Simulation summary

DFT-r2SCAN predicts that the 13 non-hydroxyl O atoms (those within 4 Å of the defect) at interstitial H (charge -1; as a hydroxyl; nearest metals Zn at 2.5 Å, Ga at 2.8 Å, In at 2.9 Å, Zn at 3.0 Å and Ga at 3.1 Å) in a-InGaZnO4 obtained at a quenching rate of 270 K ps⁻¹ (remark: not checked against measurements; a learned potential made the glass; metals trap two of the electrons, and in HSE06 such forms are almost never as stable as charge +1; includes a lasting rearrangement of the glass; without the cell's charged background, about 0.2 eV higher per unit of positive charge) has a mean initial-state O 1s binding-energy shift (relative to the same atoms without the defect) of -0.10 eV. transition-state theory on rev-vdW-DF2//r²SCAN+rVV10 gives the reaction [C2H3O2]* + HfI4 → I* + [C2H3O2]HfI3 at a full inhibitor layer of acetic acid (bound by AcOH + OH* → C2H3O2* + H2O; 3.4 per nm²) on amorphous SiO2 surface with an OH density of 4.1 nm⁻² (supercell area 1.45 nm², p_gas = 10 Pa) (remark: not checked against measurements; one patch of a glass that a learned potential made; the slab has a lower form; with estimated vibrations) a log10 of the net rate per site in s⁻¹, ignoring competing reactions (150 °C) of -9.1, a log10 of the net rate per site in s⁻¹, ignoring competing reactions (250 °C) of -7.2 and a log10 of the net rate per site in s⁻¹, ignoring competing reactions (350 °C) of -6.2.